alpha-quartz silica (P3_221), K-B pair (K(i)–B(Si)), charge 0, C1 symmetry, atom: the defect's B, with 4 O as neighbours by r²SCAN (remark: the structure may be metastable in r2SCAN) → maximum eigenvalue of the atom's 3×3 on-site Hessian block (all other atoms frozen) 37.4 eV/Å², middle eigenvalue of the on-site force-constant matrix with all other atoms held fixed 27.8 eV/Å², lowest eigenvalue of the single-atom Hessian (all other atoms frozen) 21.0 eV/Å²